First-principles data

A W atom (bonded to 1 O at 2.23 Å, 8 W at 2.67 to 3.27 Å and 2 Al at 3.00 to 3.13 Å; in the electrode's outer plane) in a stack of amorphous Al<sub>2</sub>O<sub>3</sub> sandwiched between two W(110) electrodes was studied in r²SCAN ΔSCF (remark: atoms' shifts narrowly missed their lab check; one small model of the interface; the stack has a lower, rebuilt form), where its core-level W 4f7/2 binding energy (from the Fermi level, calibrated to one measured line) equals 31.20 eV and its core-level W 4f binding-energy shift (relative to the mean line inside the electrode) equals 0.10 eV.
Within optB86b-vdW on r²SCAN geometries, the point defect Rh<sub>i</sub> in TiSi<sub>2</sub> (titanium disilicide) (Cmcm, No. 63) (remark: not checked against measurements) is found to have a solution energy (against bulk Rh) of 0.50 eV.
a HfSSe (Se-Hf-S from the bottom) on HfSe<sub>2</sub> bilayer sliding from AbC AbC to AbC BcA stacking (stacking notation starts at the bottom, capitals mark anions, common in-plane lattice imposed on the layers) was studied in HSE06-D3(BJ) on r²SCAN+rVV10 geometries (remark: not checked against measurements), where its change in the electrostatic potential step (vacuum above minus below) equals -0.8 mV and its switchable 2D polarization (half the magnitude of the change in the vertical dipole per area) equals 0.004 pC/m.
a single Na adatom on bare monoclinic ZrO2(-111) was studied in transition-state theory on HSE06//r²SCAN+rVV10 with r²SCAN+rVV10's prefactor (remark: the same calculation in r2SCAN+rVV10 missed its lab check on barriers), where its rate per path of hopping in the second easiest direction (25 °C) equals 74000 s⁻¹, its rate per path of hopping in the second easiest direction (100 °C) equals 3.5e+06 s⁻¹, its rate per path of hopping in the second easiest direction (250 °C) equals 2.9e+08 s⁻¹ and its rate per path of hopping in the second easiest direction (400 °C) equals 3.4e+09 s⁻¹.
The band of the Si-O stretch of O bonded to Si and Sn (mixed with the Sn-O stretch of O bonded to Si and Sn; one mode per cell) at the reacting site after the step Sn-O-H* + HfCl4 → Sn-O-HfCl3* + HCl (earlier: SnCl4 binds at O-H and loses Cl as HCl, then H2O replaces the grafted group's Cl with OH, releasing HCl (three times)) on α-cristobalite SiO2(101) with 4.9 single silanols per nm² (1.6 nm² cell) was studied in r²SCAN+rVV10 (remark: the product may have lower forms), where its mean length of the stretching bonds equals 1.615 Å, its Cartesian force constant between the bond's two atoms (along the bond) equals 26.7 eV/Å² and its share of the named motion in the band equals 70 %.
Within rev-vdW-DF2, F in-diffusion at Si-terminated NiSi<sub>2</sub>(111) (9.8 F/nm² (5/cell), weakest-bound adatom, surface → subsurface (≤ 2.58 Å deep), most stable site of each, rest on the surface) (remark: not checked against measurements; metastable, as a structure with another adatom moved lies lower; a lower minimum on the outer side makes the barrier from there higher; the saddle leads to a state with another adatom moved) is found to have an overall barrier (without zero-point energy) of 2.24 eV, a zero-point correction to the barrier of -0.01 eV and a rate prefactor (300 °C) of 1e+12 s⁻¹.
Within r2SCAN, Na migration by the vacancy mechanism in NbN (P-6m2) (on Nb's site, paired with a vacancy of Nb) (remark: a structure wasn't relaxed in its final electronic state) is found to have a Bader charge of Na (in the lowest state) of 0.81 e, a magnetic moment of Na (in the lowest state) of 0 μB, a relaxation volume (in the lowest state) of -4.4 Å³, a shortest Na-N distance (in the lowest state) of 2.26 Å and a shortest Na-Nb distance (in the lowest state) of 2.82 Å.
An O atom (bonded to 3 In and 1 Zn; 3.13 Å from the defect) at interstitial H (charge -1; as H on metal; nearest metals In at 1.8 Å, Zn at 2.2 Å, In at 2.8 Å, In at 3.2 Å and In at 3.2 Å) in non-crystalline In–Ga–Zn oxide with [In]:[Ga]:[Zn] = 10:1:1 was studied in LAK on r²SCAN geometries (remark: such values missed their lab check; a learned potential made the glass; usually not the lowest form at this charge; includes a lasting rearrangement of the glass), where its quadrupole coupling C_Q of ¹⁷O equals 2.58 MHz.
the reaction Mo(PhMe)2* → Mo(PhMe)* + PhMe* on Mo(110) precovered with 9.1 NH per nm² (in-plane cell area 1.75 nm²) was studied in RPBE//rev-vdW-DF2 (remark: the layer has a lower arrangement that the search missed; the path may rise further; any barrier to entering the layer is left out; only an estimate, as no saddle converged), where its energy of the transition state relative to the gas-phase reactant equals 2.31 eV.
Within HSE06 on r²SCAN+rVV10 geometries, 2H-MoSe<sub>2</sub> (P63/mmc) substitutionally doped with phosphorus to 6.7×10²⁰ cm⁻³ (2.08% of the selenium sites) (layered bulk, neutral dopants in a periodic supercell, undoped r2SCAN+rVV10 lattice parameters, without SOC) (remark: not checked against measurements) is found to have a band velocity relative to the undoped band's (corrected for the array's band folding, at the Fermi surface) of 1, a spectral weight kept by the unfolded band (at the Fermi surface) of 71 %, a share of the band on P (at the Fermi surface) of 6.7 % and a share of the band on the replaced atom before doping (at the Fermi surface) of 0.5 %.
Within HSE06, the point defect Ru<sub>Zn</sub> in ordered ZnSe<sub>0.25</sub>S<sub>0.75</sub> (P-43m, No. 215) (ordered alloy) is found to have a zero phonon line (hole capture at charge -1) of 2.06 eV, a relaxation energy (hole capture at charge -1) of 0.23 eV, a mean phonon energy (hole capture at charge -1) of 27 meV, a lower bound on the Huang Rhys factor (hole capture at charge -1) of 8.6, a classical barrier to nonradiative capture (hole capture at charge -1) of 3.61 eV and an emission peak if radiative (hole capture at charge -1) of 1.83 eV.
Within optB88-vdW//rev-vdW-DF2, CH<sub>2</sub>C(CH)NCCHN(ads) → CH<sub>2</sub>C(C)NCCHN(ads) + H(ads) on CoSi<sub>2</sub>(110) with mixed Co/Si termination (remark: not checked against measurements) is found to have a reaction energy (each species adsorbed separately) of 1.01 eV.
the gas-phase protolysis GeH4 + CH3SH → GeH3SCH3 + H2 was studied in ωB97X-D3(BJ), where its reaction entropy at 298 K and 1 bar equals -17.3 J/(mol K) and its zero-point contribution to the reaction enthalpy equals -9.2 kJ/mol.
Within PBEsol on r²SCAN+rVV10 geometries, a shorted capacitor of polar (Pca21) ZrO2 (001) between Mo(110) electrodes (8 cation planes thick, bcc Mo strained to fit the film, abrupt single-domain model, polarization counted from cubic fluorite, with 1/2 O added and 1/2 H added for each outermost cation at its top interface) (remark: not checked against measurements) is found to have a difference between the polarities in the two interfaces' mean electron barrier (polarized up minus down) of 0.06 eV and an energy difference between the polarities (polarized up minus down) of -0.14 J/m².
Within r2SCAN, an O atom (bonded to 2 Ga and 1 Zn; 2.75 Å from the defect) at interstitial H (charge -1; as H on metal; nearest metals Zn at 1.6 Å, Zn at 1.8 Å, Ga at 3.1 Å, Ga at 3.1 Å and Zn at 3.3 Å) in a-Ga-Zn-O (cation ratio Ga:Zn = 1:1) (remark: such values missed their lab check; a learned potential made the glass; usually not the lowest form at this charge) is found to have a quadrupole coupling C_Q of ¹⁷O of 5.07 MHz and a field-gradient asymmetry η of 0.43.
The N<sub>i</sub>–Hf<sub>Al</sub> center in wurtzite aluminium nitride (charge +1, spin 1/2, about C1 symmetry, nucleus: Al with 4 N at 1.86 to 1.89 Å, 5.21 Å from the atom with the most spin) was studied in r²SCAN on HSE06 geometries, where its quadrupole coupling eQVzz/h of ²⁷Al equals 2.31 MHz and its net spin on the atom (in its Voronoi cell) equals 0.004 electrons.
gaseous SiHBr3 (name: tribromosilane) was studied in G0W0@ωB97X-D3(BJ)//ωB97X-D3(BJ) (remark: not checked against measurements), where its binding energy of occupied level 7 (counted from the highest, with levels of like energy grouped) equals 24.4 eV and its binding energy of occupied level 8 (counted from the highest, with levels of like energy grouped) equals 25.5 eV.
A self-supporting film (orientation (0001), thickness 3.1 nm) of Al<sub>3</sub>Pd<sub>2</sub> (P-3m1, No. 164) (conduction along [11-20] at 300 K, partitioned by atomic-sphere projection weights, slab of 30 atomic layers cleaved to leave Al 1.02 Å above the underlying Pd plane on each face) was studied in r2SCAN, where its share of the ballistic conductance (layer 1 from the top, Al) equals 1.3 %, its share of the ballistic conductance (layer 2 from the top, Pd) equals 5.9 %, its share of the ballistic conductance (layer 3 from the top, Al) equals 1.3 %, its share of the ballistic conductance (layer 4 from the top, Pd) equals 6.0 %, its share of the ballistic conductance (layer 5 from the top, Al) equals 1.1 % and its share of the ballistic conductance (layer 6 from the top, Al) equals 1.3 %.
Within r²SCAN-D4//ωB97X-D3(BJ), the reactant complex of the gas-phase protolysis TaH2Cp2Cl + HCl → TaHCp2Cl2 + H2 (in the singlet electronic state) (remark: not checked against measurements) is found to have an enthalpy at 298 K relative to the separated reactants of -33.3 kJ/mol.
Within HSE06 + transition-state theory with a kT/h prefactor, an N vacancy near the interface of a SiO<sub>2</sub> layer on the polar faces of Al<sub>0.25</sub>Ga<sub>0.75</sub>N (5.9 Å into the Al0.25Ga0.75N from interface 2, the N face, (000-1), of Al0.25Ga0.75N against SiO2, total charge +1, reaction: the N vacancy + H2 → 2 H on its cations) (remark: one path at one site in one model; the H2 is bound to the site; not checked against measurements) is found to have a log10 of the zero-point-corrected reverse rate per second (at 125 °C) of -14.9 and a log10 of the zero-point-corrected reverse rate per second (at 400 °C) of -3.3.
O3 adsorbed on fluorinated α-Al2O3(1-102), with 8.2 terminal F and 8.2 bridging F per nm² (coverage 0.82 per nm², intact) was studied in r²SCAN+rVV10 in VASP (remark: not checked against measurements; the surface is metastable, as it has a lower form; a bond of the surface opens), where its adsorption energy (negative if bound) equals -0.99 eV.
Within r2SCAN, an O vacancy with added 2 F near the interface of SiO2 on the polar faces of 4H-SiC (0.7 Å inside the amorphous SiO<sub>2</sub> layer from interface 2, which it forms with the C face ((000-1)) of 4H-SiC) (remark: one site in one model; the defect moves or rebonds away from this site; its depth differs with its charge; not checked against measurements) is found to have a binding energy (positive if bound) relative to 2 free F atoms (charge -2 before and after) of 10.94 eV.
Within LDA, wz-AlN:Be,Sn with 4.17% Be and 4.17% Sn as percentages of all cation sites (stress-free, one Al<sub>44</sub>Be<sub>2</sub>Sn<sub>2</sub>N<sub>48</sub> SQS, homogeneous ferroelectric reversal along the path through the layered-hexagonal nonpolar reference) (remark: not checked against measurements) is found to have a switching barrier of 214.6 meV per formula unit, an energy of the reversed state relative to the start, with the dopants left in place of 1.6 meV per formula unit and a spontaneous polarization (half the charge switched along c) of 135.9 μC/cm².
CH2CHCH adsorbed on Ni-terminated δ-Ni2Si(100) (axes b < a < c) precovered with 15.3 Si per nm² (1.05 nm² cell) was studied in optB88-vdW//rev-vdW-DF2 (remark: the same calculation in rev-vdW-DF2 missed its lab check on clean surfaces; the surface itself rearranges), where its formation energy (against CH4(g) and H2(g)) equals 2.31 eV and its change in adsorption energy from the clean surface (positive if weaker) equals -0.55 eV.